Simulation summary

Calculations on the Cu + Pd system (two neutral atoms in free space) (lowest electronic state found, classical scattering by the repulsive part of the potential, Cu striking Pd at rest, by laboratory energy) with scalar-relativistic r2SCAN (remark: not checked against measurements) yield a nuclear stopping cross section (at 160 eV) of 305 eV Å², a nuclear stopping cross section (at 479 eV) of 579 eV Å², a nuclear stopping cross section (at 1597 eV) of 1060 eV Å² and a nuclear stopping cross section (at 4791 eV) of 1750 eV Å².
With r²SCAN, we obtain for Cu (Fm-3m) (under a constant hydrostatic pressure of 4 GPa, in shear on (111) along [11-2], other stresses relaxed, stress and strain counted from the hydrostatic state) a true shear stress (at 15.8% shear strain) of 2.43 GPa and a true shear stress (at 17.5% shear strain) of 2.31 GPa.